{"compound": "Fe3PtNi4", "space_group": "Pmmm", "system": "neutral Fe vacancy (site 3 of 3), 32-atom cell", "method": "r2SCAN", "density of electronic states g(E) within roughly 0.4 eV on either side of the Fermi level [states/eV per atom]": 0.701, "spin polarization around the Fermi energy [%]": -57.08, "net spin magnetic moment per cell [Bohr magnetons]": 46.26, "maximum site-projected spin moment [Bohr magnetons]": 3.225}
{"compound": "Mn3Sn", "space_group": "P6_3/mmc", "system": "tin-site yttrium, 1 out of 6", "method": "PBEsol", "density of electronic states g(E) within roughly 0.4 eV on either side of the Fermi level [states/eV per atom]": 1.174, "spin polarization around the Fermi energy [%]": 30.81, "net spin magnetic moment per cell [Bohr magnetons]": 30.01, "maximum site-projected spin moment [Bohr magnetons]": 1.885}
{"compound": "YGa3Al2", "space_group": "P-3m1", "method": "HISS", "density of electronic states g(E) within roughly 0.4 eV on either side of the Fermi level [states/eV per atom]": 0.184}
{"compound": "HfAu4Hg", "space_group": "C2/m", "method": "PBEsol", "density of electronic states g(E) within roughly 0.4 eV on either side of the Fermi level [states/eV per atom]": 0.330}
{"compound": "Y2ScZn", "space_group": "P4mm", "method": "N12", "density of electronic states g(E) within roughly 0.4 eV on either side of the Fermi level [states/eV per atom]": 1.299}
{"compound": "Pd8Zn2P", "space_group": "P4/mmm", "system": "zinc-site mercury, 1 out of 8", "method": "HSE06", "density of electronic states g(E) within roughly 0.4 eV on either side of the Fermi level [states/eV per atom]": 0.402}
{"compound": "CoPt2Al4", "space_group": "R-3m", "method": "rVV10", "density of electronic states g(E) within roughly 0.4 eV on either side of the Fermi level [states/eV per atom]": 0.258}
{"compound": "NbAu2", "space_group": "P6/mmm", "system": "niobium-site hafnium, 1 out of 9", "method": "PBEsol", "density of electronic states g(E) within roughly 0.4 eV on either side of the Fermi level [states/eV per atom]": 0.344}
{"compound": "Sn5Ge3Si4", "space_group": "Pm", "system": "tin-site indium (site 5 of 5), 1 out of 10", "method": "HISS", "density of electronic states g(E) within roughly 0.4 eV on either side of the Fermi level [states/eV per atom]": 0.083}
{"compound": "Ni7Cu2", "space_group": "P-31m", "system": "neutral vacancy on the nickel sublattice (next to 6 Cu and 6 Ni), 27-atom host supercell", "method": "r2SCAN", "density of electronic states g(E) within roughly 0.4 eV on either side of the Fermi level [states/eV per atom]": 1.052, "spin polarization around the Fermi energy [%]": -70.17, "net spin magnetic moment per cell [Bohr magnetons]": 13.68, "maximum site-projected spin moment [Bohr magnetons]": 0.781}
{"compound": "Ti2Ir2NiCuAl2", "space_group": "P-4m2", "system": "neutral titanium on the copper site, 32-atom host supercell", "method": "r2SCAN", "remark": "doubtful", "density of electronic states g(E) within roughly 0.4 eV on either side of the Fermi level [states/eV per atom]": 0.646, "net spin magnetic moment per cell [Bohr magnetons]": 3.429, "maximum site-projected spin moment [Bohr magnetons]": 1.124}
{"compound": "NbRuGe", "space_group": "P-6m2", "system": "neutral ruthenium on the germanium site, 36-atom host supercell", "method": "optB88-vdW", "density of electronic states g(E) within roughly 0.4 eV on either side of the Fermi level [states/eV per atom]": 0.672}
{"compound": "CaAu4Cd2", "space_group": "I4/mmm", "system": "gold-site nickel, 1 out of 16", "method": "r2SCAN", "density of electronic states g(E) within roughly 0.4 eV on either side of the Fermi level [states/eV per atom]": 0.310}
{"compound": "Ni6ZnSn", "space_group": "P-6m2", "method": "HSE06", "remark": "doubtful: the cells may be in different spin or electronic states, so their differences needn't come from the stated change", "density of electronic states g(E) within roughly 0.4 eV on either side of the Fermi level [states/eV per atom]": 0.383, "spin polarization around the Fermi energy [%]": -39.25, "maximum site-projected spin moment [Bohr magnetons]": 0.716}
{"compound": "Zr2MoN3", "space_group": "C2/m", "system": "neutral N vacancy (site 2 of 4), 36-atom cell", "method": "HSE06", "density of electronic states g(E) within roughly 0.4 eV on either side of the Fermi level [states/eV per atom]": 0.232}
{"compound": "TiNbMoAl2", "space_group": "P-1", "method": "LDA", "density of electronic states g(E) within roughly 0.4 eV on either side of the Fermi level [states/eV per atom]": 0.746}
{"compound": "CaPtGe", "space_group": "Imm2", "method": "HISS", "density of electronic states g(E) within roughly 0.4 eV on either side of the Fermi level [states/eV per atom]": 0.285}
{"compound": "Ca2AgTeO6", "space_group": "P1", "method": "r2SCAN", "density of electronic states g(E) within roughly 0.4 eV on either side of the Fermi level [states/eV per atom]": 0.258}
{"compound": "TiHfCN", "space_group": "P4mm", "method": "r2SCAN", "density of electronic states g(E) within roughly 0.4 eV on either side of the Fermi level [states/eV per atom]": 0.277}
{"compound": "Mg3Y2Cu", "space_group": "R-3m", "system": "copper-site silver, 1 out of 4", "method": "TM", "density of electronic states g(E) within roughly 0.4 eV on either side of the Fermi level [states/eV per atom]": 0.953}
{"compound": "Pt2Si", "space_group": "P-62m", "system": "silicon-site chromium (site 1 of 2), x_Cr = 16.7%", "method": "PBEsol", "density of electronic states g(E) within roughly 0.4 eV on either side of the Fermi level [states/eV per atom]": 0.467, "spin polarization around the Fermi energy [%]": 49.21, "net spin magnetic moment per cell [Bohr magnetons]": 2.029, "maximum site-projected spin moment [Bohr magnetons]": 2.110}
{"compound": "Zr4RhCo", "space_group": "I422", "system": "zirconium-site scandium, 1 out of 16", "method": "HSE06", "density of electronic states g(E) within roughly 0.4 eV on either side of the Fermi level [states/eV per atom]": 0.792}
{"compound": "Pt5S5Se4Te", "space_group": "P3m1", "method": "r2SCAN+D3(BJ)", "density of electronic states g(E) within roughly 0.4 eV on either side of the Fermi level [states/eV per atom]": 0.232}
{"compound": "Sc2Zr2Ti3MnP4", "space_group": "Cmm2", "method": "PBEsol", "density of electronic states g(E) within roughly 0.4 eV on either side of the Fermi level [states/eV per atom]": 0.585, "spin polarization around the Fermi energy [%]": 4.53, "maximum site-projected spin moment [Bohr magnetons]": 0.949, "formation energy referenced to the Pmm2 phases of Sc2Zr3Ti3P4 and Sc2Ti3Mn3P4 [meV/atom]": -23.96}
{"compound": "Zr2PdGa", "space_group": "P4/mmm", "method": "LDA+SOC", "density of electronic states g(E) within roughly 0.4 eV on either side of the Fermi level [states/eV per atom]": 0.781}
{"compound": "ordered Zr0.5Ti1.5Mn", "space_group": "P4/mmm", "system": "manganese-site cobalt, x_Co = 25%", "method": "r2SCAN", "density of electronic states g(E) within roughly 0.4 eV on either side of the Fermi level [states/eV per atom]": 0.871}
{"compound": "L12 Pt3Ag", "space_group": "Pm-3m", "method": "HSEsol", "density of electronic states g(E) within roughly 0.4 eV on either side of the Fermi level [states/eV per atom]": 0.585}
{"compound": "TiCoSi", "space_group": "P-62m", "system": "cobalt-site magnesium, 1 out of 9", "method": "PBEsol", "density of electronic states g(E) within roughly 0.4 eV on either side of the Fermi level [states/eV per atom]": 0.718}
{"compound": "Sc12In3Sn", "space_group": "P4/mmm", "system": "indium-site magnesium (site 1 of 2), 1 out of 6", "method": "r2SCAN+SOC", "density of electronic states g(E) within roughly 0.4 eV on either side of the Fermi level [states/eV per atom]": 1.443}
{"compound": "Ca3Cu2O4Br2", "space_group": "I4/mmm", "system": "neutral Ca interstitial, 33-atom cell", "method": "HSE06+D3(BJ)", "density of electronic states g(E) within roughly 0.4 eV on either side of the Fermi level [states/eV per atom]": 0.082}
{"compound": "CoCuIn2", "space_group": "P4/mmm", "method": "PBEsol", "density of electronic states g(E) within roughly 0.4 eV on either side of the Fermi level [states/eV per atom]": 0.495, "maximum site-projected spin moment [Bohr magnetons]": 0.679}
{"compound": "Sc2IrNi3", "space_group": "R-3m", "system": "scandium-site manganese, 1 out of 8", "method": "HSE06", "remark": "doubtful: the cell isn't fully relaxed", "density of electronic states g(E) within roughly 0.4 eV on either side of the Fermi level [states/eV per atom]": 0.442, "spin polarization around the Fermi energy [%]": -28.39, "net spin magnetic moment per cell [Bohr magnetons]": 10.88, "maximum site-projected spin moment [Bohr magnetons]": 4.399}